Ti vacancy in a stack of monoclinic HfO2(010) between TiN(001) electrodes, outermost electrode layer at interface 1, site coordinated by 5 N + 1 O, 9.4×10¹³ cm⁻²; LAK (remark: one site in one model; only its sign was checked against measurements); shift of the electron barrier (positive if the effective work function rises): 0.43 eV